Simulation summary

Calculations on a neutral missing silicon atom (v$_\text{Si}$) (site 1 of 11) in GeSi$_{11}$ [Cm] (36-atom cell) with GGA-PBEsol (remark: doubtful) yield a net spin magnetization integrated over the cell of 0.001 Bohr magnetons.

Calculations on sulfur at the arsenic position (S$_\text{As}$) (site 1 of 2) in Al$_5$PAs$_2$Sb$_2$ [P1] (1 in 6) with LDA (remark: doubtful) yield a net spin magnetization integrated over the cell of 0.000 Bohr magnetons and a largest local spin magnetic moment μ$_{spin}$ of 0.000 Bohr magnetons.

Calculations on antimony at the lead position (Sb$_\text{Pb}$) (4-fold site) in Pb$_3$ZrTi$_2$O$_9$ [Pm] (1 in 6) with GGA-PBE (remark: doubtful) yield a net spin magnetization integrated over the cell of 1 Bohr magnetons.

With r²SCAN, we obtain for antimony at the titanium position (Sb$_\text{Ti}$) in dolomite-type BaB$_2$TiO$_6$ (1 in 4) a net spin magnetization integrated over the cell of 0.999 Bohr magnetons and a largest local spin magnetic moment μ$_{spin}$ of 0.299 Bohr magnetons.

With GGA-PBEsol, we obtain for tin at the arsenic position (Sn$_\text{As}$) in Li$_2$BiAsO$_6$ [R3] (1 in 4) a net spin magnetization integrated over the cell of 0.999 Bohr magnetons and a largest local spin magnetic moment μ$_{spin}$ of 0.072 Bohr magnetons.

Calculations on chlorine at the oxygen position (Cl$_\text{O}$) in KBe$_2$BO$_3$F$_2$ [R32] (1 in 12) with r²SCAN yield a net spin magnetization integrated over the cell of 1 Bohr magnetons and a largest local spin magnetic moment μ$_{spin}$ of 0.122 Bohr magnetons.

With PBE+D3(BJ), we obtain for iodine at the sulfur position (I$_\text{S}$) (next to 3 Pt) in SnPtS$_4$ [P$\bar{3}$m1] (1 in 16) (remark: doubtful: the moment doesn't fit the electron count, so bands are partly filled on this k-mesh) a net spin magnetization integrated over the cell of 0.629 Bohr magnetons and a largest local spin magnetic moment μ$_{spin}$ of 0.080 Bohr magnetons.

Calculations on carbon at the nitrogen position (C$_\text{N}$) (site 4 of 6) in Sc$_3$Ga$_2$AlN$_6$ [Cm] (1 in 18) with r²SCAN yield a net spin magnetization integrated over the cell of 1 Bohr magnetons and a largest local spin magnetic moment μ$_{spin}$ of 0.370 Bohr magnetons.